Calculated properties

When a 2D form of NbMoSe4 (-1.6% biaxial strain in its plane) is calculated with PBEsol, the DOS near E_F (about ±0.2 eV) is 0.724 states/eV per atom, the strain energy per atom is 6.400 meV atom⁻¹ and the average in-plane stress (tensile positive) is -1.797 N/m. We ran r²SCAN on monoclinic Ti2CuAl3 [#8] and found that its DOS near E_F (about ±0.2 eV) is 0.678 states/eV per atom. When hexagonal ordered Zr0.5Ti0.5N [#187] is calculated with PBE, the DOS near E_F (about ±0.2 eV) is 0.293 states/eV per atom. We ran revTPSS on tetragonal SrSc2PbO6 [#123] (at 2 GPa) and found that its DOS near E_F (about ±0.2 eV) is 0.948 states/eV per atom. We ran PBEsol on CoNiIn2 [P4/mmm] and found that its DOS near E_F (about ±0.2 eV) is 0.507 states/eV per atom, its average v_F is 5.016 10⁵ m/s, its spin polarization around the Fermi energy is -2.75 %, its VRH shear modulus G is 54.45 GPa, its Young's modulus (Voigt–Reuss–Hill average) is 144.9 GPa and its C11 is 180.3 GPa. We ran RPBE on ZrTa3Si4 [Pmm2] and found that its DOS near E_F (about ±0.2 eV) is 0.437 states/eV per atom. We ran PBEsol on trigonal LiMg2 [#164] (+2.25% uniaxial strain along [11-20]) and found that its DOS near E_F (about ±0.2 eV) is 0.406 states/eV per atom, its strain energy per atom is 0.890 meV atom⁻¹ and its longitudinal stress in uniaxial tension (+) or compression (−) is 0.202 GPa. When tetragonal BiRuO3 [#99] is calculated with r2SCAN+rVV10, the DOS near E_F (about ±0.2 eV) is 0.460 states/eV per atom. We ran PBEsol on HfAlB4 [Pmmm] and found that its DOS near E_F (about ±0.2 eV) is 0.144 states/eV per atom. We ran LDA on BaCaNb2O6 [P4/mmm] and found that its DOS near E_F (about ±0.2 eV) is 0.236 states/eV per atom. We ran r²SCAN on Ba2CaOsO6 [Fm-3m] (at 3 GPa) and found that its DOS near E_F (about ±0.2 eV) is 0.433 states/eV per atom, its spin polarization around the Fermi energy is 99.93 % and its maximum spin magnetic moment on a single atom is 0.885 Bohr magnetons. We ran PBE on tetragonal YbSnWO6 [#99] and found that its DOS near E_F (about ±0.2 eV) is 0.679 states/eV per atom. When monoclinic IrNi2Cu2Al5 [#8] (-2% biaxial strain in the (001) plane) is calculated with r²SCAN, the DOS near E_F (about ±0.2 eV) is 0.346 states/eV per atom. When tetragonal MgFeO2 [#123] is calculated with PBEsol, the DOS near E_F (about ±0.2 eV) is 0.407 states/eV per atom, the average v_F is 4.071 10⁵ m/s, the spin polarization around the Fermi energy is -59.19 % and the maximum spin magnetic moment on a single atom is 2.791 Bohr magnetons. When rhombohedral Li4AuInPb2 [#166] is calculated with PBE, the DOS near E_F (about ±0.2 eV) is 0.320 states/eV per atom. When orthorhombic IrAgCuIn [#47] (-2.25% biaxial strain in the (001) plane, other dimensions held) is calculated with vdW-DF-C09, the DOS near E_F (about ±0.2 eV) is 0.252 states/eV per atom, the average v_F is 7.206 10⁵ m/s, the strain energy per atom is 20.98 meV atom⁻¹ and the avg. in-plane stress (+ = tension) is -10.26 GPa.